Compound & Symmetry & Method & Remark & ΔE_mix vs. P-1 HfS2Br2 and P-1 HfS2Cl2 [meV/atom] \\
\hline
triclinic ordered HfS2Br0.5Cl1.5 & P1, triclinic & r²SCAN & doubtful: it includes the strain energy of another functional's geometry & 1.876 \\